{"compound": "OsRhAl2", "space_group": "P4/mmm", "method": "DFT-r2SCAN", "enthalpy of formation [eV atom⁻¹]": -0.83}
{"compound": "trigonal cesium hexafluorozirconate", "space_group": "P-3m1", "method": "DFT-r2SCAN", "density ρ [g/cm^3]": 4.43, "energy above the convex hull of competing phases [meV/atom]": -36, "cohesion energy [eV atom⁻¹]": 5.06}
{"compound": "CuSeS", "space_group": "Pmn21", "method": "DFT-r2SCAN", "density ρ [g/cm^3]": 5.39, "energy above the convex hull of competing phases [meV/atom]": 45, "cohesion energy [eV atom⁻¹]": 3.27, "N(EF) [per eV per atom]": 0.45}
{"compound": "tetragonal Ba1 Li4", "space_group": "I4/mmm", "method": "DFT-r2SCAN", "total magnetic moment per atom [Bohr magnetons per atom]": 0.00}
{"compound": "hexagonal Pd1 Rh1 Si1", "space_group": "P-62m", "system": "wavelength: 633, thickness: 10", "method": "PBEsol, from the optical spectrum", "plasma frequency of the Drude term [eV]": 4.02}
{"compound": "PdPtP4", "space_group": "P21/c", "method": "derived from perturbation theory for the dielectric response (r2SCAN)", "maximum principal refractive index n_max": 4.68, "⟨Z*⟩(Pd) [e]": -2.77}
{"compound": "tetragonal Al1 Ga1 Hf1 Si1", "space_group": "I-4m2", "method": "DFT-r2SCAN", "total magnetic moment per atom [Bohr magnetons per atom]": 0.00}
{"compound": "monoclinic Cl4 F1 In1 Zr1", "space_group": "C2/m", "method": "DFT-HSE06", "calculated E_gap [eV]": 3.17}
{"compound": "rhombohedral Ca3 F6 Li1", "space_group": "R-3m", "method": "DFT-r2SCAN", "smallest eigenvalue of the plasma frequency tensor [eV]": 0.02, "flat-surface solar absorptance [%]": 74}
{"compound": "orthorhombic Ac1 Ag1 Cd1 Se3", "space_group": "Cmcm", "method": "DFT-r2SCAN", "calculated Eg (direct) [eV]": 1.07}
{"compound": "La2MgSi2Te2", "space_group": "P-3m1", "method": "DFT-r2SCAN", "enthalpy of formation [eV atom⁻¹]": -1.16}
{"compound": "monoclinic As1 S2 Tl1", "space_group": "Cc", "method": "r2SCAN+rVV10", "total magnetic moment per atom [Bohr magnetons per atom]": 0.00}